1. pristine TiN(100), F atom (bonded to C) of intact adsorbed CF3COOH, surface coverage 0.86 nm⁻²: r2SCAN ΔSCF on r2SCAN+rVV10 geometries (remark: not checked against measurements; at best metastable, as a reacted form is lower; the hole is probably overscreened in this small cell) F 1s CLS vs. C-bonded F in gas-phase CF₃COOH (WF of the adsorbate-free surface added) -2.21 eV, final-state component ΔE_final of the F 1s shift from F bonded to C in CF₃COOH gas, after addition of the work function of the surface without adsorbate -1.85 eV
2. (CH3)3SiCl adsorbed on the clean AlN(101̄0) surface, molecular adsorption, coverage 1.08 nm⁻²: r2SCAN+rVV10 (remark: at best metastable, as a reacted form is lower in r2SCAN+rVV10) shortest bond from adsorbate Cl to surface Al 2.42 Å, largest change in d(Si–Cl) from the free to the adsorbed molecule 0.087 Å, largest change in d(Si–C) from the free to the adsorbed molecule -0.013 Å
3. CHCOH on Ru(0001): r2SCAN+rVV10//rev-vdW-DF2 (remark: the same calculation in rev-vdW-DF2 missed its lab check) adsorption energy, with more negative values meaning stronger binding -3.97 eV, formation energy w.r.t. CH₄(g) + H₂O(g) + H₂(g) 2.02 eV
4. gaseous SbH(NH2), name: amidohydridoantimony: ωB97M-V//ωB97X-D3(BJ) (remark: not checked against measurements) first adiabatic ionization energy 7.25 eV
5. bare CoSi₂(111) slab whose topmost trilayer is Si–Co–Si, Br atom (bonded to Si and Co of the surface; one of 2 alike) of reacted Br2 (split into 2 × Br (on Co and Si)), surface coverage 0.91 nm⁻²: PBEsol ΔSCF on r2SCAN+rVV10 geometries (remark: its lab check passed, but had no case like this; other products may be lower) E_B(Br 3d5/2) (E_F = 0, calibrated to one experimental line) 69.03 eV
6. wurtzite GaN (P63mc), interstitial W, charge +4, atom: N with 1 W at 1.78 Å and 3 Ga at 2.02 to 2.18 Å, 1.8 Å from the defect: r2SCAN ΔSCF (remark: such values missed their lab check) ΔBE(N 1s) vs. defect-free bulk 2.70 eV, initial-state N 1s binding-energy shift with respect to the pristine crystal 2.95 eV, final-state contribution to the N 1s core-level shift relative to the perfect crystal -0.25 eV
7. wurtzite Al₀.₇₅Sc₀.₂₅N alloyed with La at 8.33% of the cation sites, ε = +1% (biaxial), (0001) film, Al₃₂Sc₁₂La₄N₄₈ SQS supercell, collective wurtzite-to-wurtzite inversion via the layered-hexagonal geometry: HSE06 on r2SCAN+rVV10 geometries (remark: not checked against measurements) transition-state energy for polarization switching, relative to the initial polar state 278.1 meV per formula unit
8. a-InZnO (In:Zn = 1:1), In atom (neighbours O at 2.12, 2.13, 2.20 and 2.21 Å; nearest metal Zn at 3.02 Å; 1.86 Å from the defect) with the most spin in its sphere at an O vacancy (charge +1; the missing O was bonded to 2 In and 1 Zn; nearest metals In at 1.9 Å, In at 2.0 Å, Zn at 2.1 Å, Zn at 3.4 Å and Zn at 3.4 Å): LAK on r2SCAN geometries (remark: a learned potential made the glass; it may ionize in a larger cell; this form is never the stable one in HSE06) s-channel spin population in the atom's projector augmented-wave sphere 0.107 electrons, p-orbital spin population in the atom's PAW sphere 0.077 electrons, d spin density integrated over the atom's PAW sphere 0.000 electrons
9. FeSi-type PdAl: r2SCAN with spin–orbit coupling (remark: not checked against measurements) specific Sharvin conductance, (001) plane 0.402 ×10¹⁵ S/m², specific Sharvin conductance, (110) plane 0.394 ×10¹⁵ S/m², specific Sharvin conductance, (111) plane 0.406 ×10¹⁵ S/m², mean ballistic G/A, averaged over all planes 0.402 ×10¹⁵ S/m²
10. polar orthorhombic (Pca21) Hf0.5Zr0.5O2 with Sr on 3.12% of the cation sites and compensating vacancies on 1.56% of the O sites, (111) film at -2% biaxial strain, one quasi-random Zr16Hf15SrO63 cell: GGA-PBEsol (remark: not checked against measurements) ε_r^S (static, mean) 23.5, static dielectric constant perpendicular to the film plane at constant strain 25.2, direction-averaged optical permittivity 5.28, clamped static relative permittivity along a (long axis) 20.4, κ along b (static, fixed strain) 24.6, clamped static relative permittivity along the polar axis c 25.5
11. threefold-coordinated Si atom with one dangling bond and three N neighbours, near the interface between Si₃N₄ and the polar faces of Al₀.₂₅Ga₀.₇₅N, 1.0 Å into the amorphous Si3N4 from interface 2, the N face, (000-1), of Al0.25Ga0.75N against Si3N4, total charge 0, reaction: Si• + HF → Si-F + H: RPBE (remark: one path at one site in one model; the released atom ends up bonded, not free; not checked against measurements) ΔE_rxn (separated reactants → separated products) -0.21 eV
12. neutral Cr atom interacting with a neutral Hg atom in vacuum, lowest-energy state found, with respect to the isolated atoms: scalar-relativistic PBE0 (remark: not checked against measurements) interatomic potential at 0.7 Å 755.1 eV, interatomic potential at 0.8 Å 442.2 eV, interatomic potential at 0.9 Å 270.7 eV, interatomic potential at 1 Å 171.6 eV, interatomic potential at 1.1 Å 111.9 eV, interatomic potential at 1.2 Å 75.18 eV
13. monoclinic ZrO2 (P21/c), Ge on Zr's site, in its lowest form at each charge: HSE06 hybrid DFT (remark: the supercell may bias an open shell's anisotropy; not checked against measurements) change in charged-state formation energy at E_F = VBM, q = +1, hydrostatic ΔV/V = -1.5% -79 meV, change in charged-state formation energy at E_F = VBM, q = +1, hydrostatic ΔV/V = +1.5% 47 meV, ΔE_form (-2% biaxial strain, (001) plane, q = +1, E_F at VBM) -472 meV, ΔE_form (+2% biaxial strain, (001) plane, q = +1, E_F at VBM) 246 meV, ΔE^f (q = +1, E_F = E_v, σ ∥ [100], ε = -1%) -73 meV, ΔE^f (q = +1, E_F = E_v, σ ∥ [100], ε = +1%) 67 meV
14. gaseous WI2, name: tungsten diiodide: B2GP-PLYP-D3(BJ)//ωB97X-D3(BJ) (remark: not checked against measurements) vertical ionization energy 7.59 eV, first adiabatic ionization energy 7.53 eV, adiabatic electron affinity 2.24 eV
15. Si(100)-(2×1), with one H on each dimer atom, reaction Si-H* + Hf(NEtMe)4 → Si-NEtMe* + HfH(NEtMe)3 (Hf(NEtMe)4 = tetrakis(ethylmethylamido)hafnium), 1.18 nm² cell, gas at 10 Pa: transition-state theory on ωB97M-V//r2SCAN+rVV10 (remark: r2SCAN+rVV10 missed its lab check on sticking probabilities; a higher saddle may lie on the way; an unconfirmed saddle; crowded by its periodic images; from a constrained structure, not a true saddle; with estimated vibrations) log10(r_net / s⁻¹) per site at 150 °C, competing reactions neglected -6.6, log10(r_net / s⁻¹) per site at 250 °C, competing reactions neglected -6.3, log10(r_net / s⁻¹) per site at 350 °C, competing reactions neglected -6.0, log10(r_net / s⁻¹) per site at 450 °C, competing reactions neglected -5.8
16. Si₀.₅Ge₀.₅(100)-(2×1):H surface (initially one H per dimer atom) with HCl added at a coverage of 0.8 nm⁻², recoil ejection of Cl from the surface, outermost Cl coordinated to 1 Si of the surface, kicked straight out along the normal, lateral cell area 1.22 nm², 0 K: r2SCAN molecular dynamics (remark: not checked against measurements) minimum recoil energy for ejection 4.88 eV, threshold recoil energy normalized to the frozen-atom removal energy 1.18
17. tetragonal (P42/nmc) ZrO2 with Be on 6.25% of the cation sites and compensating vacancies on 3.12% of the O sites, stress-free, one quasi-random Zr30Be2O62 cell: DFT-LDA (remark: not checked against measurements) direction-averaged optical permittivity 5.38
18. O-site Cl dopant in amorphous InGaZnO (In/Ga/Zn = 1/3/6), in place of an O atom that was bonded to Ga at 1.82 and 1.83 Å and Zn at 1.98 Å, Fermi level at the bottom of the conduction band, with 1/2 Cl₂ and 1/2 O₂ as references: HSE06 hybrid DFT (remark: a learned potential made the glass; not checked against measurements; one site in one model; the ion has left its site, so it's more like an interstitial near a neutral vacancy) E^f (q = -1) 2.91 eV
19. aqueous cleavage of the Al-O bond of Al(OH)2(H2O)-OSi(OH)3 (a cluster model of a silicate of Al) by two HF, 3 extra explicit H2O, [preassociated etchant] = 1 M, via initial coordination of the entering group to the metal: LC-ωPBE-D3(BJ)/SMD//B3LYP-D4 (remark: this method missed its lab check; includes the metal's uptake of water; the metal may hold too few waters; forms with a further bridge, which can be much lower, were left out) relative Gibbs energy of IM3 (bond unbroken, new non-aqua ligand on the metal center, separated reactants = 0, 25 °C) -57.3 kJ mol⁻¹, Gibbs free energy change at 25 °C on going from the separated reactants to transition state 4 (breaking of the Al-O bond) -46.2 kJ mol⁻¹, ΔG of the product complex vs. separated reactants (25 °C) -66.9 kJ mol⁻¹
20. gaseous HCHO, name: formaldehyde: ωB97X-D3(BJ) C–O distance 1.199 Å, r(C-H) (center to ligand) 1.108 Å, ∠H–C–H 116 degrees, H–C–O valence angle 122 degrees
21. Ti substituting for one Co atom 1.9 Å beneath the (0001) surface of ferromagnetic Co: BEEF-vdW on rescaled rev-vdW-DF2 geometries (remark: the same calculation in rev-vdW-DF2 missed its lab check on pure metals) E_f(Ti_Co) vs. solid Ti and FM bulk Co -0.58 eV, segregation energy relative to the equivalent site 4.0 Å below the surface (negative if this site is favored) -0.07 eV
22. threefold-coordinated Ga atom with one dangling bond and three N neighbours, near the interface between Si₃N₄ and the polar faces of GaN, 0.6 Å into the GaN from interface 1, the Ga face, (0001), of GaN against Si3N4, total charge +1, reaction: Ga-H + H on an anion → bare Ga + H2: HISS (remark: one path at one site in one model; not checked against measurements) forward activation energy 1.46 eV, reverse barrier 0.45 eV, reaction energy (negative = exothermic) 1.01 eV
23. gaseous HfCl2(NH2), name: amidodichlorohafnium: binary-encounter-Bethe (BEB) theory on Hartree-Fock orbitals with an ωB97M-V threshold (remark: not checked against measurements; Hartree-Fock's electronic state may differ from DFT's) Maxwellian electron-impact ionization rate coefficient at T_e = 2 eV 5.7e-16 m³/s, Maxwellian electron-impact ionization rate coefficient at T_e = 3 eV 3.6e-15 m³/s, Maxwellian electron-impact ionization rate coefficient at T_e = 5 eV 2e-14 m³/s, Maxwellian electron-impact ionization rate coefficient at T_e = 10 eV 9.7e-14 m³/s
24. layered hexagonal GaN alloyed with Y (33.3% of the cation sublattice), flat layers imposed, pinned to the wurtzite polymorph's (0001) surface mesh, biaxial in-plane strain of +1%, cation disorder from a single Ga₃₂Y₁₆N₄₈ SQS: HSE06 on r2SCAN+rVV10 geometries (remark: not checked against measurements) valence-band maximum (VBM) position vs. that of the WZ film, with energies lined up at the anions 0.51 eV, ΔE_c (conduction-band edge minus that of the wurtzite film, anion-referenced) 0.11 eV
25. short-circuited Cr(001)/PbTiO₃(001)/Cr(001) capacitor with a tetragonal P4mm film, PbO-terminated film of 17 cation planes, bcc Cr electrodes coherently strained to the film, sharp interfaces, monodomain: HSE06 band edges on the r2SCAN+rVV10 line-up (remark: this method missed its lab check; carriers spilled into the film in r2SCAN+rVV10, so barriers and fields reflect a pinned band edge, not the interface) conduction-band offset from the electrode Fermi level (P away from the interface) 0.34 eV, electron Schottky barrier height with polarization pointing toward the interface 0.50 eV, hole injection barrier at the electrode from which the polarization points away 2.61 eV, hole barrier height for polarization directed toward the interface 2.44 eV
26. Si0.5Ge0.5(100)-(2×1), with one H on each dimer atom versus amorphous SiO2 with 4.1 OH per nm², initial uptake of Ge2H6 with no inhibitor, p_precursor = 10 Pa: transition-state theory on optB88-vdW//r2SCAN+rVV10 (no better than guessing on published processes) (remark: r2SCAN+rVV10 missed its lab check on sticking probabilities; first steps on ideal surfaces, not a film's selectivity; one patch of a glass that a learned potential made; the slab has a lower form; this approach missed its lab check on selectivity) log10 of the uptake rate on H-terminated SiGe over that on SiO2 (400 °C) -2.2, log10 of the uptake rate on H-terminated SiGe over that on SiO2 (500 °C) -1.9, log10 of the uptake rate on H-terminated SiGe over that on SiO2 (600 °C) -1.6
27. amorphous InGaZnO₄ with a low mass density of 5.53 g cm⁻³, O atom (bonded to 2 In and 2 Ga; 2.83 Å from the defect) at an O vacancy holding one H (charge -1; as H on metal; the missing O was bonded to 2 In and 1 Zn; nearest metals In at 2.0 Å, In at 2.1 Å, Zn at 2.7 Å, Zn at 3.5 Å and In at 3.6 Å): r2SCAN meta-GGA (remark: such values missed their lab check; a learned potential made the glass; it may ionize in a larger cell; metals trap two of the electrons, and in HSE06 such forms are almost never as stable as charge +1; the sign means little, as η is near 1) ¹⁷O QCC (C_Q) -2.41 MHz, quadrupolar asymmetry parameter η_Q 0.98
28. a-InGaO (In:Ga = 1:2), H atom (neighbours In at 1.97 Å (which has 5 O), In at 2.00 Å (4 O); nearest O at 2.50 and 2.54 Å) at an O vacancy holding two H (charge 0; as two H on metals; the missing O was bonded to 1 In and 2 Ga; nearest metals Ga at 1.9 Å, In at 2.4 Å, In at 3.1 Å, Ga at 3.3 Å and Ga at 3.4 Å): r2SCAN meta-GGA (remark: such values missed their lab check, which had only other elements; a learned potential made the glass; includes a lasting rearrangement of the glass; the sign means little, as η is near 1) ²H C_Q -0.028 MHz, quadrupolar asymmetry parameter η_Q 0.92
29. amorphous In-Ga-Zn oxide (In:Ga:Zn = 1:1:2), Zn atom (bonded to 4 O; 3.29 Å from the defect) at interstitial H (charge -1; as a hydroxyl; nearest metals In at 2.5 Å, In at 2.6 Å, In at 2.8 Å, Zn at 2.8 Å and Ga at 3.0 Å): r2SCAN meta-GGA (remark: not checked against measurements; a learned potential made the glass; metals trap two of the electrons, and in HSE06 such forms are almost never as stable as charge +1; includes a lasting rearrangement of the glass; without the cell's charged background, about 0.2 eV higher per unit of positive charge; with the core hole its sign may differ) Zn 1s binding energy shift in the initial-state approximation, relative to the Zn mean in the pristine film 0.76 eV, ΔE_B(Zn 1s, initial state) with respect to the same site in the defect-free cell 0.80 eV
30. α-quartz silica (No. 154), Mg substitutional on Si (MgSi), spin state with total moment 1 μB for defect charge +1 and 0 μB for defect charge 0: HISS (remark: it has rearranged away from the named sites; the same atoms are lower as another defect; such values missed their lab check) E_rel (q = +1, from the q = 0 geometry) 1.59 eV, dimensionless Huang–Rhys coupling constant S for the defect relaxing in charge state +1 from its charge 0 geometry 44, energy of the effective phonon mode at charge +1, 1D configuration coordinate for the +1/0 transition 31 meV, E_rel (q = 0, from the q = +1 geometry) 1.78 eV, dimensionless Huang–Rhys coupling constant S for the defect relaxing in charge state 0 from its charge +1 geometry 43, energy of the effective phonon mode at charge 0, 1D configuration coordinate for the +1/0 transition 36 meV
31. fluorinated silicate glass (SiOF) containing 7 at.% F (Si₃₆F₈O₆₈ cell), reaction Si-F + HBr → Si-Br + HF of one molecule with one Si-F bond, scissile bond 1.58 Å, one site picked for a low-lying TS, Si reaction center bound to 1 F and 3 O, departing F bound to 1 Si: r2SCAN+rVV10 (remark: the glass is a bond-switching model) ZPE correction to the energy of the reactant complex (relative to the isolated molecule and pristine glass) 0.03 eV, ZPE(TS) − ZPE(free gas) − ZPE(empty glass) 0.01 eV, zero-point energy correction to the energy of reaction (from the gas-phase molecule and the empty glass, with the by-product released as free gas) 0.04 eV
32. P63mc 4H-SiC with 0.781% substitution of Si by Sb (3.8×10²⁰ cm⁻³), neutral impurity under periodic boundary conditions, hexagonal-layer site surrounded by 4 C, site-symmetry group 3m, cell held at the undoped r2SCAN lattice, without spin-orbit coupling: TASK on r2SCAN geometries (remark: the same calculation in HSE06 missed its lab check; another form is close in energy, and other methods may prefer it) computed ΔE_g (undoped host, same electron density, jellium background) -0.010 eV, Drude effective mass of the pure host with as many conduction electrons on a homogeneous positive background 0.390 m0, unscreened plasma frequency of the undoped host with the same number of electrons in a jellium background 1.16 eV